DFT results

Ti4MoBi (C2/m) by PET-MAD-S 1.6 (machine-learned potential) -> volume 17.7 Å3/atom